C₁₄H₁₂F₂N₄O₄ (Cc, #9) by r2SCAN+rVV10 => ⟨q_Bader⟩(C) 0.68 e, ⟨q_Bader⟩(H) 0.16 e, ⟨q_Bader⟩(O) -1.19 e, ⟨q_Bader⟩(N) -1.31 e, ⟨q_Bader⟩(F) -0.69 e
Yb8Si11 (Imm2) by r²SCAN => ⟨q_Bader⟩(Yb) 1.33 e, ⟨q_Bader⟩(Si) -0.97 e
HfTaNb6 (Amm2) by r²SCAN => ⟨q_Bader⟩(Hf) 0.77 e, ⟨q_Bader⟩(Ta) -0.32 e, ⟨q_Bader⟩(Nb) -0.08 e
Cs₂SrCd₂Te₄ (C2/m, #12) by r2SCAN+rVV10 => ⟨q_Bader⟩(Cs) 0.77 e, ⟨q_Bader⟩(Sr) 1.47 e, ⟨q_Bader⟩(Cd) 0.54 e, ⟨q_Bader⟩(Te) -1.03 e
La₆Ag₅ (Immm, #71) by r²SCAN => ⟨q_Bader⟩(La) 1.20 e, ⟨q_Bader⟩(Ag) -1.44 e
ZnGa₄Al₁₅ (P4/mmm, #123) by r²SCAN => ⟨q_Bader⟩(Zn) -0.61 e, ⟨q_Bader⟩(Ga) -0.88 e, ⟨q_Bader⟩(Al) 0.28 e
zeta-dimanganese nitride by r²SCAN => ⟨q_Bader⟩(Mn) 0.81 e, ⟨q_Bader⟩(N) -1.63 e
ScIrZn₄ (F4̄3m, #216) by r²SCAN => ⟨q_Bader⟩(Sc) 1.61 e, ⟨q_Bader⟩(Ir) -1.37 e, ⟨q_Bader⟩(Zn) -0.06 e
H2TeO4 (P21/c) by r2SCAN+rVV10 => ⟨q_Bader⟩(H) 0.65 e, ⟨q_Bader⟩(Te) 3.52 e, ⟨q_Bader⟩(O) -1.20 e
Sr₃Si₄ (P4₂/mnm, #136) by r²SCAN => ⟨q_Bader⟩(Sr) 1.36 e, ⟨q_Bader⟩(Si) -1.02 e
Bi(HSO₄)₃ (P6₃, #173) by r²SCAN => ⟨q_Bader⟩(Bi) 2.30 e, ⟨q_Bader⟩(H) 0.66 e, ⟨q_Bader⟩(S) 4.08 e, ⟨q_Bader⟩(O) -1.38 e
Sc₂Zr₄Ti (R3m, #160) by r²SCAN => ⟨q_Bader⟩(Sc) 0.97 e, ⟨q_Bader⟩(Zr) -0.50 e, ⟨q_Bader⟩(Ti) 0.23 e